DFT results

Ag2Cu3Al5 (space group Cm), biaxial ε∥ = -0.8%, (100) plane by DFT (PBEsol) -> mean density of states in a window of roughly ±0.2 eV centred on EF 0.228 states/eV per atom, strain energy 1.238 meV/atom, mean in-plane normal stress in the tension-positive convention -1.699 GPa
In3Al2P5 (space group C2/m), +2.4% (001) biaxial strain, out-of-plane dimension fixed by r2SCAN meta-GGA -> mean density of states in a window of roughly ±0.2 eV centred on EF 0.439 states/eV per atom, strain energy 13.68 meV/atom, mean in-plane normal stress in the tension-positive convention 4.508 GPa